Formula	Symmetry	Functional	Remark	ΔHf [eV per atom]
La₂S₂Se	Immm, No. 71	PET-OMat-S+D3(BJ) (machine-learned potential)	-	-2.1
Mg₄InGaSb₂N₈	Pm, No. 6	r2SCAN+D3(BJ)-ATM	doubtful: it includes the strain energy of another functional's geometry	-0.5
SnSi₆C	P-42m, No. 111	vdW-DF2	doubtful: it includes the strain energy of another functional's geometry	0.4
VRh	P2/m, No. 10	SevenNet-l3i5 (machine-learned potential)	-	-0.4
KRbLaYTe₄	P2/m, No. 10	MACE-MPA-0 (machine-learned potential)	-	-1.5
Ag₃Si	C2/m, No. 12	HSE06	-	0.2
CsMgAgSe2	Cmme	LDA	-	-0.9
Sc₂PdCu	P4/mmm, No. 123	RPA@r2SCAN	-	-0.6
ZrIrCuAl	F-43m, No. 216	LDA	-	-0.6
La₄N₃	I4/mmm, No. 139	LDA	-	-1.4
SrMnSn	P4/nmm, No. 129	LDA	doubtful: it includes the strain energy of another functional's geometry	-0.1
ZnAlCl₄	P-1, No. 2	r2SCAN+D3(BJ)	-	-1.5
Ta6Zn2GaAl3	C2	SevenNet-0 (machine-learned potential)	-	-0.2
Sr2CoIrIn4	Amm2	vdW-DF2	doubtful: it relaxed to a cell whose proportions differ from the given one's by over 8%	-0.3
Zn4SSe3	P3m1	r2SCAN	-	-0.9
Mg₃HgO₄	Pmm2, No. 25	PBEsol	-	-2.0
CaMgAu2Sn	I-4m2	SevenNet-0 (machine-learned potential)	-	-0.6
HfYB₄	Pmmm, No. 47	WC	-	-0.8
Nb2MoRu	Fm-3m	WC	-	-0.2
Rh₅Pt	P4/mmm, No. 123	rSCAN	-	0.0
MgZr₂C	P6₃/mmc, No. 194	AM05+SOC	doubtful: it includes the strain energy of another functional's geometry	-0.5
Sc2Pd3In2	R-3m	HSE06	-	-0.9
ZnGa2SiN4	I-42m	PET-MAD-S 1.6+D3(BJ) (machine-learned potential)	-	-0.9
Ti₆AlSb₂	P-62m, No. 189	r2SCAN	-	-0.5